Compound, Case, Functional, Shortest bond from adsorbate Ru to surface Ru [Å], Shortest C–Ru bond length between adsorbate and surface [Å], Shortest H–Ru bond length between adsorbate and surface [Å], Longest C–C bond in the adsorbed species [Å], Longest ruthenium-carbon bond length in the adsorbate [Å], Intra-adsorbate C–H bond length [Å]
Ru(EtCp)(dmpd) adsorbed on Ru(10-15) precovered with 1.2 dmpd per nm², "1.69 nm² cell, dmpd: 2,4-dimethylpentadienyl", rev-vdW-DF2, 2.52, 2.13, 1.91, 1.53, 2.38, 1.17